Simulation summary

According to the study of doping limits (r2SCAN+rVV10, against HSE06's band edges), Pt2SeS in P-4m2 has an n-type doping limit below the conduction band minimum of -0.22 eV and an E_pin(p-type) − E_VBM of -0.50 eV.